First-principles data

Q: What does RPBE give for orthorhombic Sr2Pt5Cu5 [No. 65] (slab: large) (remark: +0.41 eV on another face)?
A: The RPBE adsorption energy difference ΔE_O − ΔE_CO is 1.447 eV.

Q: What does RPBE give for rhombohedral Zr2ZnAl3 [No. 166] (remark: −0.61 eV on another face)?
A: The RPBE adsorption energy difference ΔE_O − ΔE_CO is -0.16 eV.